{"formula": "surface reaction CH3CH_ads → CH3_ads + CH_ads over Ni(111)", "xc": "RPBE//rev-vdW-DF2", "remark": "not checked against measurements", "reaction energy (each species adsorbed separately) [eV]": 0.15}
{"formula": "iridium", "sg": "Fm-3m", "case": "freestanding 0.27-nm-thick (110)-oriented thin film, 2 atomic layers", "xc": "RPBE on rescaled r2SCAN geometries", "remark": "this method missed its lab check on elements' work functions", "work function [eV]": 5.10}